Computed values

r2SCAN on HSE06 geometries predicts that the Be_{Al}-Ti_{Al} associate in wurtzite AlN (charge +1, spin 1/2, about Cs symmetry, nucleus: N with 4 Al at 1.89 Å, 2.89 Å from the atom with the most spin) (remark: in a test radical the isotropic part was over 25% off the all-electron value) has an a_iso(¹⁴N) of 4.51 MHz and an axial part b of the ¹⁴N hyperfine interaction (A∥ = a_iso + 2b) of 2.86 MHz.
DD-PBE0 on HSE06 geometries predicts that Mn on Ga's site next to interstitial N in wurtzite GaN in P63mc (charge +1, spin 2, about Cs symmetry, nucleus: N with 1 N at 1.27 Å, 2 Ga at 2.01 Å and 1 Mn at 2.03 Å, part of the defect, 2.03 Å from the atom with the most spin) (remark: a state with opposed spins is lower; not HSE06's ground state) has an a_iso(¹⁴N) of 2.69 MHz, an axial part b of the ¹⁴N hyperfine interaction (A∥ = a_iso + 2b) of 4.18 MHz, a quadrupolar coupling constant C_Q for nitrogen-14 of -1.68 MHz and a Voronoi spin population of the atom of 0.208 electrons.
r2SCAN on HSE06 geometries predicts that the C_{B}-H_{i} associate in BN in #216 (charge +1, spin 1/2, about C3v symmetry, nucleus: N with 1 H at 1.04 Å and 3 B at 1.53 Å, 2.31 Å from the atom with the most spin) (remark: in a test radical the isotropic part was over 25% off the all-electron value) has an a_iso(¹⁴N) of 38.5 MHz and an axial part b of the ¹⁴N hyperfine interaction (A∥ = a_iso + 2b) of 14.0 MHz.
HSE06 hybrid DFT predicts that the C_{Si}-Hf_{Si} associate in β-Si3N4 (charge -3, spin 1/2, about C1 symmetry, nucleus: N with 1 C at 1.38 Å, 1 Si at 1.70 Å and 1 Hf at 2.03 Å, 1.38 Å from the atom with the most spin) has an a_iso(¹⁴N) of -1.80 MHz, an axial part b of the ¹⁴N hyperfine interaction (A∥ = a_iso + 2b) of 4.85 MHz, a quadrupolar coupling constant C_Q for nitrogen-14 of 2.14 MHz, an asymmetry parameter η of 0.42, a Voronoi spin population of the atom of 0.120 electrons and a p contribution to the site's PAW-sphere spin magnetisation of 0.046 electrons.
r2SCAN on HSE06 geometries predicts that the N_{O}-Cu_{i} associate in alpha-Al2O3 in #167 (charge +3, spin 3/2, about C1 symmetry, nucleus: N with 1 Cu at 1.93 Å and 4 Al at 1.96 to 2.27 Å, part of the defect and with the most spin) (remark: in a test radical the isotropic part was over 25% off the all-electron value) has an a_iso(¹⁴N) of 20.0 MHz and an axial part b of the ¹⁴N hyperfine interaction (A∥ = a_iso + 2b) of -8.95 MHz.
DD-PBE0 on HSE06 geometries gives the N_{O}-Si_{Y} associate in cubic Y2O3 in #206 (charge +3, spin 1/2, on the Y site with 6 O at a mean 2.28 Å, about C1 symmetry, nucleus: N with 1 O at 1.38 Å, 1 Si at 1.81 Å and 1 Y at 2.48 Å, part of the defect and with the most spin) an a_iso(¹⁴N) of 33.3 MHz, an axial part b of the ¹⁴N hyperfine interaction (A∥ = a_iso + 2b) of 38.9 MHz, a quadrupolar coupling constant C_Q for nitrogen-14 of -5.50 MHz and a Voronoi spin population of the atom of 0.743 electrons.
HSE06 hybrid DFT predicts that the N_{O}-N_{O} associate in zircon-type HfSiO4 (charge +1, spin 1/2, about C1 symmetry, nucleus: N with 1 N at 1.37 Å, 1 Si at 1.76 Å and 2 Hf at 2.25 to 2.39 Å, part of the defect, 1.37 Å from the atom with the most spin) (remark: a lower, rearranged state exists) has an a_iso(¹⁴N) of 11.5 MHz, an axial part b of the ¹⁴N hyperfine interaction (A∥ = a_iso + 2b) of 12.5 MHz, a quadrupolar coupling constant C_Q for nitrogen-14 of 4.31 MHz, an asymmetry parameter η of 0.83, a Voronoi spin population of the atom of 0.234 electrons and a PAW-sphere s spin population of the atom of 0.007 electrons.